[r2SCAN+rVV10] clean Si(001)-2×1, reaction PCl3(g) → PCl2* + Cl* (dissociative adsorption; the two halves go to opposite ends of two neighbouring dimers) at whichever two nearby dimer atoms give the lowest path (bare Si and bare Si), 2.36 nm² cell: zero-point correction to the activation barrier (from the adsorbed state) = -0.02 eV, zero-point correction to the transition-state energy (relative to the separated reactants) = 0.02 eV, zero-point correction to the adsorption energy before reaction = 0.04 eV, zero-point correction to the reaction energy (from the separated reactants to the product) = 0.05 eV